{"formula": "MgIn2Se4", "sg": "P-42m", "case": "neutral interstitial oxygen, 28-atom cell, from the pure elements", "xc": "SevenNet-0 (machine-learned potential)", "defect formation energy [eV]": -0.61}
{"formula": "Al2TaNbO8", "sg": "C2", "case": "neutral antisite tantalum on the aluminum sublattice (site 1 of 2), 24-atom cell, from the pure elements", "xc": "r²SCAN", "remark": "doubtful: the run may have ended in a false, metastable or unconverged electronic or spin state", "defect formation energy [eV]": 2.89}
{"formula": "Mg2Pb3S3Se2", "sg": "Cm", "case": "neutral lead-site vacancy (site 1 of 3), 30-atom cell, from the pure elements", "xc": "GGA-PBEsol", "defect formation energy [eV]": 2.12}
{"formula": "Ag2TcI6", "sg": "R-3", "case": "neutral Ag vacancy, 36-atom cell, from the pure elements", "xc": "optB88-vdW", "remark": "doubtful: it includes the strain energy of another functional's geometry", "defect formation energy [eV]": 0.29}